formula	symmetry	case	functional	remark	direction-averaged hole mass m_h (harmonic mean) [m_e]
CdGePAs	Cc, no. 9	-	PBEsol	doubtful: the gap is so narrow that the bands may be inverted	0.054
TeSe2	C2, no. 5	two-dimensional (2D) nanosheet, 5-layer stack	LDA	-	0.432
ReCs2FBr5	I4mm, no. 107	-	PBEsol	not the ground state; doubtful	2.600
Ga2ZnSe3Te	C2, no. 5	-	HSE06	-	0.336
TlLuPo2	R-3m, no. 166	-	EV93	-	0.163
TlNbOBr4	C2	sheet, 2 layers	r²SCAN	-	0.547
Ga2SiGeO6	P31m	-	HSE06	doubtful	0.945
CaPb3Mo2O10	Pmm2	-	r2SCAN+rVV10	doubtful	1.200